First-principles data

lithium mercury indium telluride (LiHg2InTe4) [#121] | hybrid DFT (HSE06) | calculated band gap 1.20 eV
ordered CoSeI0.5Cl0.5 [#25] | r2SCAN+rVV10 (remark: the magnetic order is undecided) | magnetic moment 0.01 μB per atom
chromium tungsten nitride (Cr2W2N5) [#139] | DFT (r2SCAN) | volume 10.1 Å³ per atom
EuZn2Sb2 [P-3m1] | DFT (r2SCAN) | formation energy -0.60 eV per atom
CsV2O5 [P4/n] | r2SCAN+U (remark: the magnetic order is undecided) | magnetic moment 0.00 μB per atom
magnesium zinc phosphide (MgZn2P2) [#164] | r2SCAN+rVV10 | volume 17.1 Å³ per atom
Tl2CdCoF6 [P4/mmm] | r2SCAN+U | magnetic moment 0.00 μB per atom
CsNaAg2Te2 [P-6m2], gap: HSE06, wavelength: 589, thickness: 500 | r2SCAN+rVV10 | calculated Kane energy of the transition across the least direct gap 0.00 eV
barium monoaluminate (100) [#40] | DD-RSH-CAM, with the vacuum from r2SCAN | ionisation energy by DD-RSH-CAM 8.07 eV | electron affinity by DD-RSH-CAM 0.16 eV
copper magnesium gallium sulfide (CuMg2GaS4) [#7] | r2SCAN+rVV10 | calculated band gap 2.16 eV
barium copper fluoride (BaCuF4) [#36] | hybrid DFT (HSE06) | calculated least direct gap 4.51 eV
Na2AuTl intermetallic [#62] | DFT (r2SCAN) | calculated band gap 0.00 eV
cesium thallium hafnium oxide (CsTlHfO3) [#12] | hybrid DFT (HSE06) | calculated least direct gap 3.80 eV
Br2 Cl1 Li2 Tl1 [#115] | DFT (r2SCAN) | volume 25.8 Å³ per atom
Ce2CoNi3 intermetallic [#166] | DFT (PBE) | density 9.31 g/cm³ | energy above competing phases 2 meV/atom | cohesive energy 5.01 eV/atom | states at Fermi level 1.64 per eV per atom
niobium iron carbide (Nb2FeC) [#194] | DFT (PBE) | magnetic moment 0.42 μB per atom